Simulation summary

Compound  Symmetry  Method  Remark  Result
B36 Ca1 Sc17  R-3m  r2SCAN  -  mass density 3.61 g/cm^3; energy relative to competing phases 21 meV per atom; cohesive energy Ec 6.29 eV/atom; electronic DOS g(EF) 0.26 per eV per atom
(101)-oriented defect chalcopyrite zinc aluminum selenide surface  -  r²SCAN+rVV10  may be polar  surface formation energy 0.66 J m-2
Sr16Ge15MoO48  Fm-3m  r²SCANh  -  E_form -2.46 eV/atom
Mg2SeS  P-4m2  r²SCAN+rVV10  -  net magnetization 0.00 μ_B/atom
Cd1 Cl1 Hg1 P1  Pmma  NEVPT2  -  Co²⁺ ⁴A_2 → ⁴T_1(F) transition energy 0.681 eV; Co²⁺ ⁴T_1(P) band position 2.27 eV
(1-11)-oriented Pb2 Se5 surface  P1  r²SCAN+rVV10  may be polar  surface formation energy 0.42 J m-2
(100)-oriented trirutile Cr₂WO₆ surface  -  r²SCAN+U  -  surface formation energy 1.55 J m-2
(0001)-oriented Bi4 Pt3 Te2 surface  P31m  RPBE  -  *CO adsorption energy ΔE from RPBE 0.00 eV; *COOH adsorption energy ΔE from RPBE 0.37 eV; ΔE_CO* − ΔE_COOH* calculated with RPBE -0.37 eV